Compound & Case & Functional & Remark & Result \\
\hline
amorphous BN with sp² bonding & reaction B-N + H2 → B-H + H-N of one molecule with one B-N bond, after reaction at one 1.48 Å bond chosen for a low-lying TS, a site with 3 N neighbors on the attacked B and 3 B on the leaving N, at 102° and 143° to the bond & r²SCAN+rVV10 & the glass is a bond-switching model; other bonds change too & distance from the attacked B to the leaving N 3.22 Å; distance from the attacked B to the molecule's attacking H 1.19 Å; distance from the molecule's attacking H to the transferred H 2.73 Å; distance from the leaving N to the transferred H 1.01 Å \\
amorphous SiBCN with 8 at.% H (Si$_{28}$B$_{24}$N$_{54}$C$_8$H$_{10}$ model) & reaction B-N + HF → B-F + H-N of one molecule with one B-N bond, after reaction at a single typical 1.43 Å bond, target B originally 3-fold coordinated by N, leaving N 3-fold by B at 111° and 123° to the bond & r²SCAN+rVV10 & the glass is a bond-switching model; the attacked bond doesn't fully break & distance from the attacked B to the leaving N 1.61 Å; distance from the attacked B to the molecule's F 1.44 Å; distance from the molecule's F to the transferred H 2.06 Å; distance from the leaving N to the transferred H 1.05 Å \\